DFT results

BaYb3O4 (space group R-3m)
functional: hybrid DFT (HSE06)
calculated band gap: 0.00 eV

Ba4 Bi3 Ga2 P3 (space group Ama2)
functional: r²SCAN+rVV10
calculated band gap: 0.00 eV